Computed values

PH_ads → H_ads + P_ads on tetragonal-phase MoSi2(112), Si-terminated; harmonic transition-state theory on optB88-vdW//rev-vdW-DF2 (remark: the same calculation in rev-vdW-DF2 missed its lab check on barriers; the surface itself rearranges; the barrier may be too low, as DFT didn't follow the whole path); log10 k_fwd (s⁻¹) at 200 °C 11.0; log10 k_fwd (s⁻¹) at 300 °C 11.3; log10 k_fwd (s⁻¹) at 400 °C 11.5; log10 of the reverse reaction rate per site in s⁻¹ at unit coverages and 300 °C 4.7
CoH(PF2)(PF3)(ads) → CoH(PF2)(ads) + PF3(ads) on mixed-terminated (Al/Co) CoAl(110); harmonic transition-state theory on r2SCAN+rVV10//rev-vdW-DF2 (remark: the same calculation in rev-vdW-DF2 missed its lab check on barriers; an earlier saddle may be higher; the slab's lower magnetic state isn't used); log10 k_fwd (s⁻¹) at 200 °C 4.9; log10 k_fwd (s⁻¹) at 300 °C 6.2; log10 k_fwd (s⁻¹) at 400 °C 7.2
surface reaction AlBr2I_ads → AlBrI_ads + Br_ads on Al3Sc(111), Al/Sc termination; harmonic transition-state theory on rev-vdW-DF2 (remark: this method missed its lab check on barriers); log10 k_fwd (s⁻¹) at 200 °C 10.2; log10 k_fwd (s⁻¹) at 300 °C 10.6; log10 k_fwd (s⁻¹) at 400 °C 10.9; log10 of the reverse reaction rate per site in s⁻¹ at unit coverages and 300 °C 9.7; log10 of the reactive sticking coefficient at 300 °C 0.0
reaction Al(N(CH3)2)2(CH3)* → Al(N(CH3)2)(CH3)* + N(CH3)2* on Al-terminated Al3Ti(110); harmonic transition-state theory on r2SCAN+rVV10//rev-vdW-DF2 (remark: the same calculation in rev-vdW-DF2 missed its lab check on barriers); log10 k_fwd (s⁻¹) at 200 °C 4.6; log10 k_fwd (s⁻¹) at 300 °C 6.1; log10 k_fwd (s⁻¹) at 400 °C 7.1; log10 of the reverse reaction rate per site in s⁻¹ at unit coverages and 300 °C 4.5; log10 of the reactive sticking coefficient at 300 °C 0.0
elementary step SiFI3* → SiFI2* + I* at the Ni/Si-terminated (111) surface of NiSi; harmonic transition-state theory on RPBE//rev-vdW-DF2 (remark: the reactant is unbound in this method, so this means little); log10 k_fwd (s⁻¹) at 200 °C 10.2; log10 k_fwd (s⁻¹) at 300 °C 10.7; log10 k_fwd (s⁻¹) at 400 °C 11.0
the reaction TiF4* + H* → TiF3* + HF* on Al-terminated γ-TiAl(110); harmonic transition-state theory on rev-vdW-DF2 (remark: this method missed its lab check on barriers); log10(k_f/s⁻¹) at 200 °C, per site at unit coverages -14.1; log10(k_f/s⁻¹) at 300 °C, per site at unit coverages -9.2; log10(k_f/s⁻¹) at 400 °C, per site at unit coverages -5.8; log10 of the reverse reaction rate per site in s⁻¹ at unit coverages and 300 °C 11.7
CH2C(a) → CH2(a) + C(a) on the copper (111) surface; harmonic transition-state theory on r2SCAN+rVV10//rev-vdW-DF2 (remark: the same calculation in rev-vdW-DF2 missed its lab check on barriers); log10 k_fwd (s⁻¹) at 200 °C -13.5; log10 k_fwd (s⁻¹) at 300 °C -9.0; log10 k_fwd (s⁻¹) at 400 °C -5.8; log10 of the reverse reaction rate per site in s⁻¹ at unit coverages and 300 °C 9.9
dissociation of adsorbed N2O into adsorbed N2 and O on Ni(111); harmonic transition-state theory on rev-vdW-DF2 (remark: this method missed its lab check on barriers); log10 k_fwd (s⁻¹) at 200 °C 11.8; log10 k_fwd (s⁻¹) at 300 °C 11.9; log10 k_fwd (s⁻¹) at 400 °C 12.1; log10 of the reverse reaction rate per site in s⁻¹ at unit coverages and 300 °C -12.4; log10 of the reactive sticking coefficient at 300 °C -0.1
cyclo[CCCHCHCH]* to CCHCHCHC* over Si-terminated Mo3Si(110); harmonic transition-state theory on rev-vdW-DF2 (remark: this method missed its lab check on barriers); log10 k_fwd (s⁻¹) at 200 °C 2.3; log10 k_fwd (s⁻¹) at 300 °C 4.2; log10 k_fwd (s⁻¹) at 400 °C 5.6; log10 of the reverse rate constant in s⁻¹ at 300 °C 5.9
the reaction Ta(NH2)F3* → Ta(NH)F3* + H* on N-terminated ε-TaN(10-11); harmonic transition-state theory on RPBE//rev-vdW-DF2; log10 k_fwd (s⁻¹) at 200 °C 0.1; log10 k_fwd (s⁻¹) at 300 °C 2.4; log10 k_fwd (s⁻¹) at 400 °C 4.0; log10 of the reverse reaction rate per site in s⁻¹ at unit coverages and 300 °C -8.5
reaction C5H6* → C5H5* + H* on the Ru(0001) surface; harmonic transition-state theory on optB88-vdW//rev-vdW-DF2 (remark: the same calculation in rev-vdW-DF2 missed its lab check on barriers); log10 k_fwd (s⁻¹) at 200 °C 10.8; log10 k_fwd (s⁻¹) at 300 °C 11.2; log10 k_fwd (s⁻¹) at 400 °C 11.6; log10 of the reverse reaction rate per site in s⁻¹ at unit coverages and 300 °C 4.2; log10 of the reactive sticking coefficient at 300 °C 0.0
surface reaction CH3CCH3_ads → CH3CCH2_ads + H_ads on TiN(100), N/Ti termination; harmonic transition-state theory on r2SCAN+rVV10//rev-vdW-DF2 (remark: the same calculation in rev-vdW-DF2 missed its lab check on barriers); log10 k_fwd (s⁻¹) at 200 °C 4.8; log10 k_fwd (s⁻¹) at 300 °C 6.5; log10 k_fwd (s⁻¹) at 400 °C 7.7; log10 of the reverse reaction rate per site in s⁻¹ at unit coverages and 300 °C 5.2